Computed values

The (11-20) surface of Hf2CN4 (P-3m1) (8.8 Å film) was studied in DFT (r2SCAN), where its electron affinity equals 2.82 eV.

GaIn$_{2}$Co$_{4}$Ru (No. 107) was studied in DFT (PBEsol), where its D(E) averaged from about 0.4 eV below to about 0.4 eV above E$_{F}$ equals 0.929 states/eV per atom, its spin polarisation in the vicinity of the Fermi level equals -20.49 %, its maximum local spin moment equals 1.257 μB and its enthalpy of mixing ΔH$_{mix}$ from the P4/mmm end members RuCo$_{4}$Ga$_{3}$ and RuCo$_{4}$In$_{3}$ equals 39.52 meV per atom.

Au substituting for Cu (4-fold site) in La2PdCu3As4 (C222) (1 in 9) was studied in DFT (r2SCAN), where its energy of substitution equals 0.16 eV.

The point defect Te$_{\mathrm{As}}$ in BaLi$_{4}$As$_{2}$ (No. 166) (substituted fraction x = 1/14) was studied in r²SCAN+D3(BJ), where its energy of substitution equals -0.17 eV.

A neutral He interstitial in Hf5In (P4/mmm) (24-atom cell, In-rich) was studied in PET-OMat-S (machine-learned potential), where its defect formation energy equals 1.10 eV.

Within PBEsol+DMFT, Cr2Pd2Ag3Au (Fmmm) is found to have a largest lasting magnetic moment of any d shell in the paramagnetic regime of 4.524 μB and a max. instantaneous d moment of 4.581 μB.

Within DFT (r2SCAN), the (010) surface of HfTi4N5 (Immm) (8.6 Å film) is found to have an E$_{vac}$ − E$_{F}$ of 2.48 eV.

A (001) slab of TaCa$_{2}$Na$_{3}$O$_{6}$ (No. 70) (14.6 Å thin film) was studied in r²SCAN+rVV10, where its ionization potential (IP) equals 3.91 eV.

PtKRbTe$_{2}$ (No. 44) was studied in DFT (PBEsol) (remark: doubtful), where its directional harmonic mean hole mass ⟨1/m$_{h}$*⟩⁻¹ equals 1.572 m_e.

PtLaMg$_{2}$ (No. 63) was studied in SevenNet-l3i5 (machine-learned potential), where its bulk elastic modulus equals 59 GPa.

A (10$\bar{1}$1)-oriented film of Al$_{7}$Ta$_{6}$ (~13 Å thick, outermost Al replaced by Ga) was studied in DFT (r2SCAN), where its D(E) averaged from about 0.2 eV below to about 0.2 eV above E$_{F}$ equals 0.573 states/eV per atom.

Within DFT (r2SCAN), a sheet of PtOF2 (Pca21) (2 layers) is found to have an ionization potential (IP) of 9.23 eV.

Within mBEEF, the (010) surface of Cu2SiS2Se (Imm2) (5.5 Å film) (remark: doubtful: it includes the strain energy of another functional's geometry) is found to have a specific surface energy of 0.24 J/m2.

Cu$_{6}$Au$_{5}$Ag$_{4}$ (No. 146) was studied in PET-MAD-S 1.6 (machine-learned potential), where its heat of formation equals 0.12 eV atom⁻¹.

Within hybrid DFT (HSE06), a (110) slab of LuRbFr$_{2}$F$_{6}$ (No. 225) (13.6 Å thin film) is found to have an ionization potential (IP) of 8.39 eV.

The point defect v$_{\mathrm{H}}^{0}$ (site 2 of 2) in Sc$_{2}$H$_{2}$ClBr$_{3}$ (No. 156) (32 atoms per supercell) was studied in HSE06+D3, where its mean outward relaxation of the nearest neighbours around the defect equals 0.063 Å and its maximum displacement of a host atom from its unrelaxed position equals 0.063 Å.

The point defect Ga$_{\mathrm{Al}}$ in Al$_{2}$Ru$_{3}$Nb (No. 123) (substituted fraction x = 1/8) was studied in DFT (PBEsol), where its D(E) averaged from about 0.4 eV below to about 0.4 eV above E$_{F}$ equals 0.474 states/eV per atom.

The point defect v$_{\mathrm{Fr}}^{0}$ (6-fold site) in IrFr$_{4}$O$_{4}$ (No. 12) (36 atoms per supercell) was studied in DFT (r2SCAN) (remark: not the ground state; doubtful), where its theoretical widest band gap in the vicinity of the Fermi level equals 0.776 eV.

Within DFT (r2SCAN), GaB$_{3}$N$_{3}$P (No. 156) (remark: doubtful) is found to have an electron effective mass of 0.38 m_e.

Within r²SCAN+rVV10, MnCr$_{2}$V (No. 216) (remark: doubtful) is found to have a D(E) averaged from about 0.2 eV below to about 0.2 eV above E$_{F}$ of 0.208 states/eV per atom, a mean carrier speed at the Fermi energy of 3.617 10⁵ m/s and a maximum local spin moment of 2.790 μB.

Within optB86b-vdW, In substituting for Mg in Mg2HfPd9 (P4/mmm) (1 in 4) (remark: doubtful: it includes the strain energy of another functional's geometry) is found to have an energy of substitution of 0.07 eV.

Within MGGAC, Ni$_{2}$Co$_{4}$Fe (No. 8) is found to have a net magnetic moment μ of 1.62 μ_B/atom.

The point defect Cu$_{\mathrm{Pd}}^{0}$ in ordered Zr$_{0.5}$Ti$_{0.5}$PdCuAl (No. 115) (32 atoms per supercell) was studied in DFT (r2SCAN), where its D(E) averaged from about 0.4 eV below to about 0.4 eV above E$_{F}$ equals 0.394 states/eV per atom.

Ba$_{4}$SbBr$_{5}$ (No. 12) was studied in r²SCAN+D3(BJ), where its volume equals 39.9 A^3/atom.

A (11$\bar{2}$0) slab of Ru$_{3}$Nb$_{2}$Ti (No. 164) (6.6 Å thin film) was studied in r²SCAN+SOC (remark: doubtful: it includes the strain energy of another functional's geometry), where its specific surface energy equals 2.18 J/m2.

The point defect O$_{\mathrm{i}}^{0}$ in ordered GeS$_{0.5}$Te$_{0.5}$ (No. 9) (32 atoms per supercell, pure elements as reference) was studied in MS1 (remark: doubtful: it includes the strain energy of another functional's geometry), where its defect formation energy equals -0.78 eV.

Within hybrid DFT (HSE06), Ge$_{5}$Si (No. 4) is found to have a volume of 20.2 A^3/atom.

Within DFT (r2SCAN), AuRu$_{2}$Sc$_{3}$ (No. 123) is found to have a D(E) averaged from about 0.2 eV below to about 0.2 eV above E$_{F}$ of 0.368 states/eV per atom.

Within PET-OMat-S (machine-learned potential), a (10$\bar{1}$0) slab of Au$_{2}$U (No. 191) (16.6 Å thin film) (remark: not the ground state) is found to have a specific surface energy of 1.28 J/m2.

Ta4Mo (I4/m) was studied in EAM (force field), where its C$_{44}$ equals 92.27 GPa, its ν (Hill average) equals 0.334, its isotropic aggregate V$_{P}$ equals 4.438 km/s, its transverse acoustic velocity v$_{T}$ in polycrystalline form equals 2.216 km/s and its θ$_{D}$^el equals 285.1 K.

The point defect Fe$_{\mathrm{Si}}$ in petedunnite (ZnCaSi$_{2}$O$_{6}$) (substituted fraction x = 1/8) was studied in DFT (r2SCAN), where its net spin magnetization integrated over the cell equals 4 μB and its maximum local spin moment equals 2.994 μB.

Within r²SCAN+D3(BJ), In3GaTeSe3 (Cm) is found to have an electron effective mass of 0.08 m_e.